AgCuZnSnTe4 (space group I-4); HSE06; theoretical smallest direct band-gap energy Eg,dir 0.44 eV
chalcopyrite AgGaSe2 (space group I-42d); r2SCAN; highest principal lattice thermal conductivity (LTC) at 300 K from an r2SCAN phonon BTE calculation 0.87 W/(m K)
Sc4GaS3 (space group P63/mmc), spin-orbit: if heavy; isotropic Eliashberg theory in r²SCAN; isotropic Eliashberg Tc (r2SCAN, SOC-corrected where applicable) 3.3 K
YScSe3 (space group Pnma); DD-r²SCANH with spin-orbit coupling; theoretical E_gap 2.2 eV